Simulation summary

formula & space group & method & calculated direct gap Eg,dir [eV] \\
\hline
tetragonal HgMgBe2Se4 & I-4, tetragonal & DFT-HSE06 & 2.597 \\